| compound | system | method | remark | result |
|---|---|---|---|---|
| OH-terminated α-cristobalite SiO2(101) with 4.9 single Si-OH groups per nm² | band of the bend of OH bonded to Si (mixed with the Si-O stretch of OH bonded to Si; motion of the slab's own bonds; the 3rd highest in wavenumber of 3 such; one mode per cell) at the reacting site after the step O-H* + Mo(NtBu)2(NMe2)2 → O-Mo(NtBu)2(NMe2)* + HNMe2, lateral cell size 1.6 nm² | rev-vdW-DF2 | such values missed their lab check in r2SCAN+rVV10; the product may have lower forms | harmonic normal-mode frequency 865 cm-1 |
| monoclinic hafnium oxide | rhodium replacing hafnium, charge +2, spin 3/2, about C1 symmetry, nucleus: O with 3 Hf at 2.05 to 2.12 Å, 5.18 Å from the atom with the most spin | DD-PBE0 on HSE06 geometries | a lower, rearranged state exists; the sign means little, as η is near 1 | ¹⁷O C_Q -0.74 MHz |